DFT results

At the a learned potential, quasi-harmonic to first order, on a structure that the potential relaxed and DFT didn't level, the calcium copper cobalt oxide CaCu3Co4O12 (No. 204) shows an axial thermal expansivity (1/c)(dc/dT) at 300 K from an ML potential of 6.8 ppm/K.
According to a learned potential, quasi-harmonic to first order, on a structure that the potential relaxed and DFT didn't, the zirconium niobium aluminum boride Zr3Nb2Al3B (No. 193) has an axial thermal expansivity (1/c)(dc/dT) at 300 K from an ML potential of 8.2 ppm/K.
At the a learned potential, quasi-harmonic to first order, on a structure that the potential relaxed and DFT didn't level, Au4Al intermetallic (No. 198) shows an axial thermal expansivity (1/c)(dc/dT) at 300 K from an ML potential of 14.4 ppm/K.
According to a learned potential, quasi-harmonic to first order, on a structure that the potential relaxed and DFT didn't, the lanthanum cobalt boride LaCo4B4 (No. 86) has an axial thermal expansivity (1/c)(dc/dT) at 300 K from an ML potential of 5.7 ppm/K.
According to a learned potential, quasi-harmonic to first order, on a structure that the potential relaxed and DFT didn't, the neodymium europium aluminum oxide NdEuAlO4 (No. 107) has an axial thermal expansivity (1/c)(dc/dT) at 300 K from an ML potential of 12.4 ppm/K.
According to a learned potential, quasi-harmonic to first order, on a structure that the potential relaxed and DFT didn't, the nickel gallium silicide Ni3Ga3Si4 (No. 229) has an axial thermal expansivity (1/c)(dc/dT) at 300 K from an ML potential of 12.1 ppm/K.
According to a learned potential, quasi-harmonic to first order, on a structure that the potential relaxed and DFT didn't, Mg2Ir3Ge (P63/mmc) has an axial thermal expansivity (1/c)(dc/dT) at 300 K from an ML potential of 7.6 ppm/K.
At the a learned potential, quasi-harmonic to first order, on a structure that the potential relaxed and DFT didn't level, the praseodymium nitride PrN2 (No. 139) shows an axial thermal expansivity (1/c)(dc/dT) at 300 K from an ML potential of 8.0 ppm/K.
At the a learned potential, quasi-harmonic to first order, on a structure that the potential relaxed and DFT didn't level, Zr5Sn3Si (P63/mcm) shows an axial thermal expansivity (1/c)(dc/dT) at 300 K from an ML potential of 10.2 ppm/K.
At the a learned potential, quasi-harmonic to first order, on a structure that the potential relaxed and DFT didn't level, Ni3Si7P10 (No. 25) shows an axial thermal expansivity (1/c)(dc/dT) at 300 K from an ML potential of 4.8 ppm/K.
According to a learned potential, quasi-harmonic to first order, on a structure that the potential relaxed and DFT didn't, TbNi2Sn intermetallic (No. 194) has an axial thermal expansivity (1/c)(dc/dT) at 300 K from an ML potential of 15.0 ppm/K.
According to a learned potential, quasi-harmonic to first order, on a structure that the potential relaxed and DFT didn't, Pr2MgAu5Cd2 intermetallic (No. 166) has an axial thermal expansivity (1/c)(dc/dT) at 300 K from an ML potential of 12.9 ppm/K.
At the a learned potential, quasi-harmonic to first order, on a structure that the potential relaxed and DFT didn't level, the zirconium copper antimonide Zr2CuSb3 (No. 115) shows an axial thermal expansivity (1/c)(dc/dT) at 300 K from an ML potential of 5.9 ppm/K.
At the a learned potential, quasi-harmonic to first order, on a structure that the potential relaxed and DFT didn't level, the zirconium iridium nitride Zr5Ir3N (No. 193) shows an axial thermal expansivity (1/c)(dc/dT) at 300 K from an ML potential of 12.2 ppm/K.
According to a learned potential, quasi-harmonic to first order, on a structure that the potential relaxed and DFT didn't, Nd2Ni3As4 (P-4m2) has an axial thermal expansivity (1/c)(dc/dT) at 300 K from an ML potential of 6.3 ppm/K.
At the a learned potential, quasi-harmonic to first order, on a structure that the potential relaxed and DFT didn't level, the magnesium palladium copper boride MgPd6CuB (No. 216) shows an axial thermal expansivity (1/c)(dc/dT) at 300 K from an ML potential of 10.9 ppm/K.